Computed values

## Mn3Cr4Fe3CoSi5 [R3m]
GGA-PBEsol results
remark: doubtful
DOS near EF (about ±0.4 eV): 0.762 states/eV per atom
spin polarization P close to the Fermi level: 55.13 %
largest single-site spin moment (m_max): 2.346 μB
mixing energy relative to Mn3Cr5Fe3Si5 and Mn3Fe3Co5Si5 in the R3m structure: -9.715 meV atom⁻¹

## NdVO4 [I4_1/amd]
GGA-PBEsol results
DOS near EF (about ±0.4 eV): 0.993 states/eV per atom
spin polarization P close to the Fermi level: 99.98 %
largest single-site spin moment (m_max): 2.867 μB

## Nb5W2Mo5 [C2/m], V substituting for Nb (next to 6 Mo, 6 Nb and 2 W), 1 in 15
GGA-PBEsol results
DOS near EF (about ±0.4 eV): 0.609 states/eV per atom

## L21 TaCo2Al, W substitutional on Al (W_Al), 1 in 8
r²SCAN results
DOS near EF (about ±0.4 eV): 0.233 states/eV per atom
spin polarization P close to the Fermi level: 94.58 %
total spin moment ms of the cell: 19 μB
largest single-site spin moment (m_max): 1.391 μB

## NaCl-type InP, W substitutional on In (W_In), 1 in 16
r²SCAN results
cell parameter a: 5.490 Å
mean dopant–neighbour distance over the 6 closest atoms: 2.517 Å
relative change in volume per atom: -0.145 %

## Ca3Mg3In2Ga [P-62m]
HSE results
computed energy gap: 0.00 eV

## V3Ga2N [P4132], P substituting for N, 1 in 4
AM05 results
DOS near EF (about ±0.4 eV): 0.681 states/eV per atom

## V3Cr [P4/mmm], Nb substitutional on vanadium (Nb_V) (14-fold site), 1 in 24
GGA-PBEsol results
DOS near EF (about ±0.4 eV): 1.316 states/eV per atom

## ZrSnSe4 [Cmc2_1]
GW (G0W0 from r2SCAN) results
computed minimum direct energy gap: 1.163 eV

## Hf2PSeS [P1]
PET-OMat-S (machine-learned potential) results
remark: doubtful: it includes the strain energy of another functional's geometry
mixing energy relative to Hf2PSe2 and Hf2PS2 in the R-3m structure: -0.061 meV atom⁻¹

## LaRhSn2 [Cmcm], (001) surface, 9.2 Å film
HSE12 results
computed energy gap: 0.00 eV

## Ta3Al2(1 0 0) slab [P4/mbm], 13.8 Å film
WC results
DOS near EF (about ±0.2 eV): 0.605 states/eV per atom

## Sc2TiGa9 [P4/mmm], neutral vacant Ga site (Va_Ga) (site 2 of 4), 24-atom cell
r2SCAN+rVV10 results
DOS near EF (about ±0.4 eV): 0.348 states/eV per atom

## PdGaF6(0 1 0) slab [P-1], 3.7 Å film
r²SCAN results
γ_surf: 0.54 J m⁻²

## Mn2N [P-31m], O substitutional on N (O_N) (site 1 of 2), 1 in 9
r2SCAN+rVV10 results
substitutional energy: -0.64 eV

## NaHClBr [Cm]
GGA-PBEsol results
computed largest energy gap near the Fermi level: 4.583 eV
computed E_gap (HOMO-LUMO): 4.583 eV

## FePt2Ni2 [R3m], (11-20) surface, 6.6 Å film
optB88-vdW results
remark: doubtful: it includes the strain energy of another functional's geometry
γ_surf: 2.40 J m⁻²

## HfNi4Si2 [P4_2/mnm], Ga substitutional on Si (Ga_Si), 1 in 8
MACE-MPA-0 (machine-learned potential) results
substitutional energy: 1.03 eV

## NbAgIn2 [P4/mmm], neutral vacant Ag site (Va_Ag), 32-atom cell, from the pure elements
r²SCAN results
defect formation enthalpy ΔHf: 0.69 eV

## Bi2Sb2S3Se3, neutral S-on-Bi antisite (S_Bi) (3-fold site) in a sheet, 30-atom cell
HISS results
computed largest energy gap near the Fermi level: 1.509 eV
computed E_gap (HOMO-LUMO): 1.509 eV
total spin moment ms of the cell: 1 μB
largest single-site spin moment (m_max): 0.284 μB

## CaScAu4 [P4/mmm], (101) surface, 13.3 Å film
HSE results
DOS near EF (about ±0.2 eV): 0.407 states/eV per atom

## Mg2SiO4 [Cmc2_1], Sc substitutional on Mg (Sc_Mg) (4-fold site), 1 in 12
r²SCAN results
cell parameter a: 2.779 Å
cell parameter along the b axis: 9.444 Å
lattice constant c: 9.393 Å
mean dopant–neighbour distance over the 4 closest atoms: 2.190 Å
relative change in volume per atom: 1.564 %

## Pd5SnSi [P4/mmm], Ge substitutional on Si (Ge_Si), 1 in 4
GGA-PBEsol results
DOS near EF (about ±0.4 eV): 0.205 states/eV per atom

## Sc5RhAg4 [P4/mmm], Ta substitutional on Sc (Ta_Sc) (next to 8 Ag), 1 in 20
r²SCAN results
DOS near EF (about ±0.4 eV): 0.792 states/eV per atom

## Ag2HgGeSe2Te2 [C2], Ni substituting for Ag, 1 in 8
DFT-LDA results
remark: doubtful
total spin moment ms of the cell: 0.218 μB
largest single-site spin moment (m_max): 0.167 μB

## BaIr2BAs [I4mm]
PET-OMAD-S (machine-learned potential) results
remark: without LO-TO splitting
highest-frequency Γ mode without LO–TO splitting: 514 cm-1

## HfTa2Pt2S10 [P-1], neutral Pt self-interstitial (Pt_i), 30-atom cell
r2SCAN+D3(BJ) results
max. displacement of host atoms: 0.318 Å

## BaUSi2O8 [Cmcm], neutral interstitial H (H_i), 24-atom cell, from the pure elements
MS1 results
remark: doubtful: it includes the strain energy of another functional's geometry
defect formation enthalpy ΔHf: 2.59 eV

## PtPdV6Si3Ge [Pm]
PET-OMat-S (machine-learned potential) results
aggregate shear-wave velocity VS: 2.676 km s⁻¹
Debye temperature ΘD from the average sound velocity: 373.5 K

## CoAgCu4(1 1 0) slab [P4mm], 5.5 Å film
HSE results
computed energy gap: 0.00 eV

## V8Mo3 [C2/m]
r²SCAN results
shortest nearest-neighbor distance: 2.504 Å

## calcium-intercalated graphite (CaC6), (10-10) facet, 6.2 Å film
GGA-PBEsol results
γ_surf: 2.74 J m⁻²